We ran DFT (r2SCAN) on Mn at the Σ5 (310)[001] symmetric tilt grain boundary in fcc Rh (substituting for Rh, 4.38 solute atoms per nm²) (remark: the solute changed the boundary's structure) and found that its d_min(Mn-Rh) is 2.68 Å, its Mn solute Bader net charge is 0.95 e, its normal expansion relative to the clean grain boundary is 0.03 Å and its magnetic moment at the Mn solute site is 4.11 μ_B.
We ran HSE06 on r²SCAN+rVV10 geometries on the P21/c monoclinic phase of HfO2 with Ca dopants at 3.12% of cation sites and charge-neutralizing O vacancies at 1.56% of sites (epitaxially strained to the (001) plane of the polar phase at +2% biaxial strain, in its own lowest-energy orientation, single Hf31CaO63 SQS) (remark: not checked against measurements) and found that its energy difference from the polar Pca2_1 film, E − E_film(Pca2_1) is -87.4 meV per formula unit.
We ran transition-state theory on optB88-vdW//r²SCAN+rVV10 on the reaction HfCl4 → HfCl3* + Cl* on bare Si-Co-Si-terminated CoSi2(111) surface (surface cell area 1.10 nm², p = 10 Pa) (remark: r2SCAN+rVV10 missed its lab check on sticking probabilities; a higher saddle may lie on the way; an unconfirmed saddle; with estimated vibrations) and found that its log10 k_r (reverse reaction, k_r in s⁻¹) at 250 °C is 11.2 and its log10 of the forward turnover frequency in s⁻¹ at 250 °C, neglecting the reverse reaction is 4.1.
When a W vacancy in 2H-tungsten disulphide (2H phase, at the experimental lattice parameters, q = 0) is calculated with DFT (r2SCAN) (remark: such values missed their lab check, which had only other elements), the initial-state S 2p core-level binding energy shift relative to the pristine crystal, averaged over 5 atoms at 2.4 Å from the defect center (lower value of 2 inequivalent site types at that distance) is -0.73 eV, the initial-state chemical shift of the sulfur 2p binding energy, referenced to the perfect lattice, for the atom with the higher value of 2 distinct kinds lying 2.4 Å from the centre of the defect is -0.69 eV, the initial-state W 4f core-level shift (CLS) in binding energy vs. pristine bulk, mean over 6 atoms 3.2 Å from the defect centre is 0.25 eV and the initial-state S 2p core-level shift (CLS) in binding energy vs. pristine bulk, mean over 4 atoms 3.9 Å from the defect centre is 0.11 eV.
We ran LAK on r²SCAN geometries on an O atom (neighbours Zn at 1.96 Å (which has 4 O), Zn at 2.02 Å (4 O), In at 2.12 Å (3 O), Zn at 2.13 Å (4 O); 3.42 Å from the defect) at an O vacancy (charge +1; the missing O was bonded to 1 In, 1 Ga and 1 Zn; nearest metals In at 1.8 Å, Zn at 2.0 Å, Ga at 2.8 Å, In at 3.6 Å and Zn at 4.0 Å) in low-density amorphous structure of InGaZnO4 at 4.75 grams per cubic centimetre (remark: not checked against measurements; a learned potential made the glass; this form is never the stable one in HSE06) and found that its ¹⁷O isotropic hyperfine coupling constant is -58.6 MHz, its ¹⁷O hyperfine tensor eigenvalue closest to zero is -40.7 MHz, its principal value of A(¹⁷O) with the second-largest magnitude is -41.4 MHz and its ¹⁷O hyperfine coupling A_zz (largest-magnitude principal value) is -93.7 MHz.
When wurtzite GaN with Sr on 25% of the cation sites and Ge on 25% of the cation sites (stress-free, one quasi-random Ga24Sr12Ge12N48 cell) is calculated with DFT (LDA) (remark: not checked against measurements; the gap is narrow, which makes responses unsure), the stiffened longitudinal acoustic velocity along c is 6.42 km s⁻¹.
We ran rev-vdW-DF2//r²SCAN+rVV10 on O3(ads) on bare monoclinic-phase HfO2(-111) (not dissociated, surface concentration 0.76E14 cm-2) and found that its binding energy to the surface (negative if bound) is -0.85 eV.
When the gas-phase protolysis Rh(CH2CHCH2)(CO)2 + N2H4 → Rh(NH2NH)(CO)2 + CH3CHCH2 is calculated with transition-state theory with Eckart tunneling on r²SCAN-D4//ωB97X-D3(BJ) (remark: the same calculation in ωB97M-V missed its lab check on rates), the log10(k_∞/cm³ molecule⁻¹ s⁻¹) at 100 °C is -19.8, the log10(k_∞/cm³ molecule⁻¹ s⁻¹) at 200 °C is -18.7, the log10(k_∞/cm³ molecule⁻¹ s⁻¹) at 300 °C is -18.0 and the log10(k_∞/cm³ molecule⁻¹ s⁻¹) at 400 °C is -17.4.
When an O atom (bonded to 2 In and 1 Zn; 3.85 Å from the defect) at an O vacancy holding two H (charge +2; as one H on metal and a hydroxyl; the missing O was bonded to 2 In and 2 Zn; nearest metals Zn at 1.9 Å, In at 2.2 Å, In at 2.2 Å, Zn at 2.6 Å and Zn at 3.5 Å) in amorphous phase of In-Ga-Zn-O with 2:1:1 cation stoichiometry is calculated with DFT (r2SCAN) (remark: such values missed their lab check; a learned potential made the glass), the ¹⁷O C_Q is 5.81 MHz and the quadrupole asymmetry parameter η is 0.61.
We ran ωB97M-V//ωB97X-D3(BJ) on the gas-phase reaction Si(CH3)3(NHSi(CH3)3) + cyclo[OSiH2OSiH2] → Si(CH3)3(NHSiH2OSiH2OSi(CH3)3) (second reactant: a molecular model of a siloxane ring of two Si; surface modeled: silica) and found that its ratio of the Eckart tunneling-corrected to the uncorrected rate constant for the highest TS at 100 °C is 1, its ratio of the Eckart tunneling-corrected to the uncorrected rate constant for the highest TS at 200 °C is 1, its ratio of the Eckart tunneling-corrected to the uncorrected rate constant for the highest TS at 300 °C is 1 and its ratio of the Eckart tunneling-corrected to the uncorrected rate constant for the highest TS at 400 °C is 1.
We ran rev-vdW-DF2 on the band of the Ge-H stretch of GeH bonded to three Ge (2 modes per cell) at the reacting site after the step AsH3(g) → AsH2* + H* (at two bonded surface atoms (bare Ge and bare Ge)) on otherwise H-covered Ge(110) (1.4 nm² cell) (remark: not checked against measurements; the product may have lower forms) and found that its infrared band strength per cell for out-of-plane polarisation is 21 km/mol.
When zinc blende Al0.67Sc0.33N with Be on 6.25% of the cation sites and compensating vacancies on 2.08% of the N sites (stress-free, one quasi-random Al29Sc16Be3N47 cell) is calculated with HSE06 on r²SCAN+rVV10 geometries (remark: not checked against measurements), the energy relative to the wurtzite-type (B4) structure is 119.1 meV per formula unit.
When LaPtAl (Pnma, no. 62) (structure optimized with r2SCAN, axes chosen so that c > a > b) is calculated with HSE06 + Boltzmann transport with a constant relaxation time (remark: the same calculation in r2SCAN missed its lab check on Hall coefficients for a constant mean free path; the mean Hall coefficient's sign depends on the scattering that is assumed), the ordinary Hall coefficient for B ∥ a and ω_cτ ≪ 1 at 295 K (R_H < 0 for electrons) is 11.5 ×10⁻¹⁰ m³/C, the ordinary R_H (B ∥ b, B → 0, 295 K) is -13.1 ×10⁻¹⁰ m³/C, the initial slope dρ_H/dB of the ordinary Hall resistivity at 295 K for B ∥ c (negative if electron-like) is 8.06 ×10⁻¹⁰ m³/C and the orientation-averaged normal Hall coefficient at 295 K (low field, negative for n-type conduction) is 2.15 ×10⁻¹⁰ m³/C.
When MoO2Cl2 adsorbed on a full inhibitor layer of 3-hexyne (bound by hexyne → C6H9* + ½ H2; 2.8 per nm²), less one molecule per cell, on bare TiN(100) surface (A = 1.78 nm² per cell) is calculated with r²SCAN+rVV10 (remark: not checked against measurements; its electronic state is in doubt), the adsorption energy for molecular (undissociated) adsorption, negative if favourable is -4.27 eV.
When the gas-phase dissociation BMeCl2 → BCl2 + CH3 is calculated with r²SCAN-D4//ωB97X-D3(BJ) (remark: not checked against measurements), the bond dissociation energy at 0 K is 4.17 eV.
We ran optB88-vdW//rev-vdW-DF2 on Al(CH3CH(CH2)CH3)3* + Ta(CH3)3Cl2* → Al(CH3CH(CH2)CH3)3Cl* + Ta(CH3)3Cl* on the Al-terminated Al3Ta(110) surface (remark: the same calculation in rev-vdW-DF2 missed its lab check; an adsorbed state has a lower form, perhaps behind a barrier; a lower minimum lies just before the saddle; the top lies below the separated reactants or products) and found that its E_TS − E_IS, with the reactants adsorbed separately as the initial state is -0.44 eV.
When the complex formed by a substitutional Zr impurity at the La site and a La vacancy in A-type lanthana (most stable configuration on the diffusion path) is calculated with DFT-PBEsol (remark: a rival form or path lies close; not checked against measurements), the algebraically smallest eigenvalue of P_ij, the elastic dipole tensor, in the -2 charge state with E_F at the valence-band edge (positive if the crystal expands) is -6.5 eV, the intermediate principal value of the elastic dipole tensor (positive = expansive) for charge state -2, Fermi level at the VBM is -0.2 eV and the P_1 in the -2 charge state for E_F = E_v (elastic dipole principal values ordered P_1 ≥ P_2 ≥ P_3, positive for dilatation of the crystal) is 0.2 eV.
When a Ti atom (in Cl3Ti; bonded to 3 Cl, and to 2 O and Ru of the surface) of the adsorbed product of the step TiCl4 → TiCl3* + Cl* on O-precovered Ru(0001) (0.25 ML, hcp sites, 2×2) (adsorption density 0.99 nm⁻²) is calculated with PBEsol ΔSCF on r²SCAN+rVV10 geometries (remark: its lab check passed, but had no case like this; its calibration, in a metal, may not carry over; the product may have lower forms; less sure for a transition metal in a compound), the Ti 2p3/2 BE (vs. E_F, one-point calibration to experiment) is 455.38 eV.
When SiCl3OCH(CH3)2(ads) → SiCl2OCH(CH3)2(ads) + Cl(ads) on C54-TiSi2(131) (Si/Ti termination, a < b < c) is calculated with rev-vdW-DF2, the stretched Si-Cl bond length in the TS geometry (bond breaking) is 2.17 Å, the absolute value of the transition-state imaginary frequency, frozen slab is 122 cm⁻¹, the total net Bader charge of the adsorbed species in the TS geometry is -0.30 e and the change in forward activation energy on including zero-point energy is -0.02 eV.
When a substitutional Mn impurity at the Y site in cubic yttria (most favourable atomic arrangement for each defect charge) is calculated with DFT (r2SCAN) (remark: the supercell may bias an open shell's anisotropy; not checked against measurements), the algebraically smallest eigenvalue of P_ij, the elastic dipole tensor, in the +1 charge state with E_F at the valence-band edge (positive if the crystal expands) is -17.8 eV, the intermediate principal value of the elastic dipole tensor (positive = expansive) for charge state +1, Fermi level at the VBM is -17.8 eV and the P_1 in the +1 charge state for E_F = E_v (elastic dipole principal values ordered P_1 ≥ P_2 ≥ P_3, positive for dilatation of the crystal) is -14.5 eV.
When the reaction MeSO3H → O3SMe* + H* (by O-H scission; MeSO3H = methanesulfonic acid) on bare molybdenum(110) (A = 1.12 nm² per cell) is calculated with optB88-vdW//r²SCAN+rVV10 (remark: not checked against measurements), the reaction energy with the products still adsorbed and the surface annealed, referenced to the separated reactants is -3.23 eV.
When a surface Ni atom (bonded to H, 6 Al and 4 Ni, and to 2 B of the adsorbate; level with the adsorbate-free surface's top heavy atom) beside reacted B2H6 (split into B2H5 (on Al and Ni) and H (on Ni)) on bare NiAl(110) (coverage 1.08 per nm²) is calculated with r²SCAN on r²SCAN+rVV10 geometries (remark: other products may be lower), the Q_Bader of Ni (ground state) is -1.02 e and the net Bader charge of the core-ionized nickel atom, core-hole charge included is -0.39 e.
When brittle cleavage along a (111) sheet of C solutes occupying Si lattice sites in silicon (Fd-3m, no. 227) (Γ_C = 1.95 nm⁻² (1 per 4 primitive 2D cells), cell charge q = 0, cleaved between atomic planes spaced by 2.36 Å) is calculated with DFT (r2SCAN), the tensile stress across the cleavage plane when rigidly opened by 0.25 Å is 18.7 GPa, the tensile stress across the cleavage plane when rigidly opened by 0.45 Å is 23.1 GPa, the tensile stress across the cleavage plane when rigidly opened by 0.56 Å is 23.6 GPa, the tensile stress across the cleavage plane when rigidly opened by 0.65 Å is 23.4 GPa, the tensile stress across the cleavage plane when rigidly opened by 0.9 Å is 21.2 GPa and the tensile stress across the cleavage plane when rigidly opened by 1.4 Å is 12.8 GPa.
We ran DFT (r2SCAN) on molybdenum-doped SnO2 (space group P42/mnm) with 6.25% of the tin substituted (1.7×10²¹ dopant atoms/cm³) (periodic neutral impurities, r2SCAN lattice of the undoped host, spin-orbit coupling neglected) (remark: not checked against measurements; one dopant per cell can't show mixed charge states; dopant states pin the Fermi level, so the carrier count is an estimate) and found that its number of conduction-band electrons per donor is 0.03.
When a free-standing (110) film of 3 cation layers cut from cubic (Fm-3m) ZrO2 (bare, held to its symmetry) is calculated with r²SCAN+rVV10 (remark: not checked against measurements; keeps its phase only while its symmetry is held), the average bond length of 3-fold coordinated surface O is 2.19 Å and the Bader partial charge averaged over surface oxygen atoms bridging 3 cations is -1.33 e.
We ran ωB97M-V//ωB97X-D3(BJ) on gaseous InCl(OtBu) (name: (tert-butoxo)chloroindium) and found that its anion energy change on optimisation from the neutral molecule's geometry is -0.66 eV.
When gaseous V(CF3)Cl3 (name: trichloro(trifluoromethyl)vanadium) is calculated with ωB97X-D3(BJ), the lowest Hirshfeld spin population on a single Cl atom is -0.02 and the highest Cl Hirshfeld spin population is 0.04.
When acetic acid adsorbed on bare anatase TiO2(101) (not dissociated, surface concentration 0.86E14 cm-2) is calculated with r²SCAN+rVV10, the min. d(O–Ti), adsorbate O to surface Ti is 2.09 Å, the shortest O-H···O hydrogen bond length, from the adsorbate's H to the acceptor is 1.56 Å, the largest Δr(C–O) upon adsorption is -0.059 Å, the largest Δr(O–H) upon adsorption is 0.049 Å and the largest change in C-C bond length on adsorption is -0.008 Å.
We ran RPBE//r²SCAN+rVV10 on the reaction Si2H6(g) → Si2H5* + H* (dissociative adsorption) at the two atoms of one dimer (bare Si and bare Si) on clean Si(001)-2×1 with a single P atom immediately beneath the site (A = 2.36 nm² per surface cell) (remark: r2SCAN+rVV10 missed its lab check on barriers) and found that its barrier height referenced to the adsorbed state is 0.32 eV, its ΔE_TS with reactants at infinite separation as reference is 0.44 eV, its E_a,rev is 2.15 eV and its overall kinetic barrier (largest cumulative energy climb between any state and a later one) is 0.44 eV.
When Heusler Pd2ScAl (r²SCAN geometry) is calculated with r²SCAN with spin–orbit coupling (remark: the lattice has imaginary phonons at 295 K in one or more functionals), the average Fermi velocity is 6.90 ×10⁵ m/s.
We ran CCSD(T)//PBE0-D3(BJ) on the gas-phase reaction AlMe2Cl(NH3) → AlMe2Cl + NH3 and found that its bond dissociation enthalpy at 298 K is 113.5 kJ/mol.
When Bi substituting for Ag at an intrinsic stacking fault (ISF) on (111) in elemental silver (Fm-3m, no. 225) is calculated with r²SCAN (VASP) (remark: not checked against measurements), the ΔE_seg (site adjacent to the fault plane, nearest position, negative = segregation favored) is -0.052 eV.